## Ti3Re3Si2B [P-62m, No. 189]
r²SCAN results
theoretical density: 10.61 g/cc
signed distance to the hull of all other phases (positive above): 1 meV/atom
crystal binding energy relative to isolated atoms: 6.58 eV atom⁻¹
total DOS at the Fermi energy: 0.53 per eV per atom

## RhSb [P63/mmc, No. 194]
PBE results
theoretical density: 9.52 g/cc
crystal binding energy relative to isolated atoms: 4.66 eV atom⁻¹
total DOS at the Fermi energy: 0.50 per eV per atom
observed: RhSb (Pnma): density 10.27 g/cm³ (X-ray)

## ZrCl2 [C2/m, No. 12]
r²SCAN+D4 results
largest local moment: 0.11 μB
μ0M: 0.00 T
magnitude of the spin polarisation P at the Fermi energy: 40 %
lowest energy among non-FM spin configurations, referenced to FM: 14.2 meV per magnetic atom

## BeCN2 [P-4m2, No. 115]
r²SCAN results
theoretical density: 3.36 g/cc
signed distance to the hull of all other phases (positive above): 254 meV/atom
crystal binding energy relative to isolated atoms: 5.59 eV atom⁻¹

## YAuZn [P63/mmc, No. 194]
PBE results
volume per atom: 20.9 Å³/atom

## AcSn2Br7 [P21, No. 4]
HSE06 results
theoretical smallest direct gap: 3.78 eV

## GeHCl3 [P21/c, No. 14]
r²SCAN+D4 results
E_latt: 41.2 kJ mol⁻¹

## Cs2ScGaS4 [C2]
HSE06 results
theoretical bandgap: 3.92 eV